LDA run on Sc3S2 [R-3m, rhombohedral], (11-20) surface plane, film thickness 7.1 Å finished: work function = 2.89 eV